Calculated properties

Pd5IrV2 (space group Amm2, orthorhombic)
functional: r2SCAN meta-GGA
shortest V–Ir distance: 2.65 Å
shortest Pd–Pd distance: 2.67 Å
shortest V–Pd distance: 2.67 Å

NpBi6O12 (space group R-3, rhombohedral)
functional: r2SCAN+U
shortest Np–O distance: 2.07 Å
shortest Bi–O distance: 2.15 Å

Sr2TaVO6 (space group P21/c)
functional: r2SCAN+U
shortest Ta–O distance: 1.96 Å
shortest V–O distance: 1.98 Å
shortest Sr–O distance: 2.59 Å

Ni4Se3S (space group Pmn21, orthorhombic)
functional: r2SCAN meta-GGA
shortest Ni–S distance: 2.12 Å
shortest Ni–Se distance: 2.27 Å